Crystal & Symmetry & Method & Enthalpy of formation [eV atom⁻¹] & observed \\
\hline
AsOF3 & P1 & r²SCAN+rVV10 & -2.00 & - \\
Al9CrO12(BO3)2 & P1 & r²SCAN+U & -3.20 & - \\
Ca3Ga2O6 & I4/mmm, tetragonal & r²SCAN & -2.68 & - \\
LaNiP & P63/mmc & r²SCAN & -1.26 & - \\
UO2Br & Cmcm, orthorhombic & r²SCAN+rVV10 & -2.95 & - \\
GaVF6 & R-3, rhombohedral & r²SCAN+U & -3.06 & - \\
cubic double perovskite Ba2YIrO6 & - & r²SCAN & -2.63 & - \\
Zn2OSe & I-42d & r²SCAN & -1.14 & - \\
CuSeO4 & Pnma, orthorhombic & r²SCAN & -0.69 & CuSeO4 (phase not stated): formation enthalpy = -114.36 kcal/mol (298 K) \\
Be2Si2As3P & C2, monoclinic & r²SCAN & -0.33 & - \\
NaGaCl4 & P212121, orthorhombic & r²SCAN+rVV10 & -1.69 & - \\
SrFe3(PO4)3 & Imma, orthorhombic & r²SCAN+U & -2.45 & - \\